Computed values

According to PET-OMat-S+D3(BJ) (machine-learned potential), a neutral Se antisite on the Mo site (next to 3 S and 3 Te) in ordered MoSSe0.5Te0.5 [P3m1, No. 156] (24-atom simulation cell, with respect to the elemental phases) has an E_f of 4.16 eV.